Relaxed structures from a DFT study of these cases:
- perovskite SrTiO3 with 4 Na for Sr and 4 Nb for Ti in 8 formula units; one quasi-random cell, stress-free
- perovskite NaNbO3; stress-free

They can include metastable forms, forms that only their symmetry keeps from distorting, and reference structures, such as a clean host or a free molecule. Many lattices were held, and may come from another functional. Learned potentials proposed many of the starting structures, and made any amorphous part.

A crystal, started in the perovskite structure (4 Na, 4 Nb, 24 O, 4 Sr and 4 Ti atoms), loosely relaxed in PBEsol with the lattice free:
40
Lattice="7.7987 -0.0092 0.0076 -0.0091 7.91 0.0074 0.0076 0.0074 7.7432" pbc="T T T"
O 0.014 6.06 1.626
O 5.708 7.819 1.679
O 2.124 7.861 1.839
O 0.054 1.759 1.949
Ti 1.918 2.081 1.944
O 3.959 2.099 1.923
Nb 2.014 5.947 1.903
Nb 5.835 5.956 1.92
Ti 5.801 2.119 1.96
O 1.771 3.932 2.033
O 6.115 3.912 2.165
O 3.927 5.735 2.303
Sr 0.109 0.123 3.851
Sr 3.853 0.083 3.862
O 5.851 1.61 3.86
O 2.039 1.81 3.862
Na 3.693 3.911 3.882
Na 0.103 4.061 3.861
O 1.693 6.04 3.872
O 6.14 6.184 3.875
O 6.121 3.939 5.544
O 3.922 5.768 5.487
O 1.771 3.924 5.701
O 0.033 1.753 5.76
Ti 1.95 2.142 5.782
O 3.933 2.111 5.805
Nb 5.85 2.087 5.778
Ti 1.94 6.028 5.8
Nb 5.783 5.971 5.823
O 2.105 7.836 5.892
O 0.014 6.066 6.114
O 5.701 7.864 6.067
Sr 0.082 0.18 7.732
Na 3.82 0.357 7.744
O 1.912 2.061 7.729
O 5.999 2.166 7.737
Na 3.791 3.856 7.738
Sr 0.073 3.998 7.734
O 5.627 5.518 7.744
O 2.208 5.723 7.739

A crystal, started in the perovskite structure (4 Na, 4 Nb, 24 O, 4 Sr and 4 Ti atoms), loosely relaxed in PBEsol with the lattice free:
40
Lattice="7.8236 0.0019 0.0132 0.0019 7.8232 0.0006 0.0132 0.0007 7.801" pbc="T T T"
O 2.002 2.056 0.041
O 2.219 5.655 0.038
O 5.835 1.646 0.055
O 5.621 6.188 0.05
O 5.975 3.908 1.685
O 0.02 5.966 1.696
O 0.038 1.815 1.903
Ti 1.922 1.973 1.897
Ti 5.767 1.972 1.904
Nb 2.017 5.825 1.918
Nb 5.845 5.849 1.906
O 2.083 7.788 1.864
O 3.948 2.008 2.097
O 1.834 3.886 2.119
O 5.831 7.796 2.314
O 3.946 5.744 2.369
Na 0.108 3.826 3.826
Sr 0.012 0.093 3.853
Sr 3.8 0.071 3.9
O 1.915 1.759 3.944
O 5.994 2.195 3.949
Na 3.721 3.818 3.873
O 1.715 6.022 3.943
O 6.253 5.602 3.952
O 3.949 5.805 5.575
O 5.901 7.802 5.595
O 3.925 1.93 5.801
Nb 5.843 2.012 5.829
Ti 1.957 2.061 5.787
O 1.902 3.879 5.76
Nb 5.831 5.839 5.79
Ti 1.918 5.922 5.811
O 0.016 1.881 5.977
O 1.998 7.756 6.01
O 0.022 5.879 6.205
O 5.9 3.908 6.275
Na 3.794 0.164 7.736
Na 3.844 3.793 7.729
Sr 0.074 0.076 7.778
Sr 0.139 3.858 7.795

A crystal, started in the perovskite structure (4 Na, 4 Nb, 24 O, 4 Sr and 4 Ti atoms), relaxed in PBEsol with the lattice free:
40
Lattice="7.8259 0.008 0.0055 0.008 7.8835 0.0083 0.0055 0.0083 7.7402" pbc="T T T"
Sr 0.092 0.141 0.027
Na 3.808 0.326 0.033
O 1.862 2.007 0.031
O 5.881 2.236 0.033
Na 3.796 3.85 0.025
Sr 0.053 3.956 0.035
O 5.575 5.484 0.039
O 2.114 5.774 0.036
O 7.767 6.045 1.685
O 5.653 7.818 1.677
Nb 5.829 5.966 1.935
O 2.04 7.848 1.936
O 7.747 1.774 1.962
Ti 2.041 2.061 1.958
O 3.872 2.087 1.991
Ti 5.916 2.114 2.018
O 1.717 3.922 2.017
Nb 1.991 5.902 1.984
O 6.047 3.921 2.256
O 3.878 5.736 2.329
Sr 0.09 0.124 3.894
Sr 3.839 0.098 3.904
O 5.816 1.6 3.901
O 1.931 1.857 3.901
Na 3.842 3.901 3.916
Na 0.106 3.985 3.903
O 1.615 5.971 3.912
O 6.054 6.245 3.91
O 6.032 3.946 5.528
O 3.87 5.782 5.529
O 7.784 1.789 5.837
Ti 1.932 2.134 5.8
O 3.876 2.089 5.809
Nb 5.825 2.091 5.834
O 1.735 3.924 5.791
Ti 2.021 5.986 5.837
Nb 5.838 5.98 5.862
O 2.026 7.818 5.875
O 7.75 6.038 6.139
O 5.673 7.865 6.146

A crystal, started in the perovskite structure (4 Na, 4 Nb, 24 O, 4 Sr and 4 Ti atoms), relaxed in r2SCAN+rVV10 with the lattice free:
40
Lattice="7.8109 0.0078 0.0064 0.0078 7.8954 0.0095 0.0064 0.0095 7.7347" pbc="T T T"
Sr 0.089 0.15 0.029
Na 3.798 0.393 0.027
O 1.87 2.055 0.03
O 5.865 2.237 0.032
Na 3.788 3.838 0.027
Sr 0.047 3.967 0.038
O 5.565 5.468 0.041
O 2.124 5.705 0.038
O 7.756 6.073 1.689
O 5.609 7.817 1.673
Nb 5.811 5.973 1.938
O 2.08 7.847 1.885
O 7.735 1.76 1.961
Ti 2.026 2.086 1.967
O 3.868 2.132 1.99
Ti 5.896 2.131 2.02
Nb 1.998 5.913 1.975
O 1.685 3.925 2.07
O 6.074 3.923 2.266
O 3.875 5.694 2.339
Sr 0.079 0.115 3.89
Sr 3.829 0.086 3.902
O 5.8 1.603 3.898
O 1.939 1.819 3.898
Na 3.801 3.899 3.918
Na 0.095 4.038 3.898
O 1.633 6.017 3.909
O 6.045 6.252 3.909
O 6.068 3.951 5.517
O 3.868 5.739 5.52
O 1.697 3.927 5.732
O 7.772 1.767 5.834
Ti 1.92 2.15 5.793
O 3.87 2.143 5.804
Nb 5.812 2.113 5.823
Ti 2.017 5.992 5.839
Nb 5.813 5.992 5.868
O 2.07 7.817 5.924
O 7.738 6.073 6.135
O 5.623 7.87 6.143

A crystal, started in the perovskite structure (4 Na, 4 Nb, 24 O, 4 Sr and 4 Ti atoms), relaxed in LDA with the lattice free:
40
Lattice="7.7376 0.0032 0.007 0.0032 7.7916 0.0099 0.007 0.0098 7.6743" pbc="T T T"
Sr 0.074 0.156 0.029
Na 3.754 0.345 0.036
O 1.834 2.021 0.029
O 5.841 2.212 0.038
Na 3.746 3.778 0.024
Sr 0.044 3.92 0.034
O 5.498 5.388 0.041
O 2.121 5.643 0.035
O 7.686 5.998 1.654
O 5.564 7.736 1.654
Ti 1.999 2.033 1.946
Nb 5.749 5.881 1.926
O 2.051 7.764 1.881
O 7.675 1.728 1.961
O 3.84 2.1 1.963
Ti 5.835 2.076 1.998
O 1.656 3.875 2.044
Nb 1.96 5.828 1.959
O 6.02 3.878 2.25
O 3.836 5.637 2.349
Sr 0.085 0.122 3.857
Sr 3.789 0.07 3.872
O 5.739 1.565 3.866
O 1.935 1.804 3.868
Na 3.754 3.834 3.888
Na 0.098 3.957 3.869
O 1.594 5.94 3.884
O 6.002 6.187 3.879
O 6.026 3.904 5.47
O 3.828 5.678 5.458
O 1.671 3.888 5.702
O 7.705 1.73 5.774
Ti 1.901 2.105 5.751
O 3.831 2.122 5.772
Nb 5.758 2.056 5.779
Ti 1.973 5.911 5.793
Nb 5.753 5.893 5.814
O 2.045 7.739 5.868
O 7.675 6.001 6.11
O 5.568 7.778 6.109
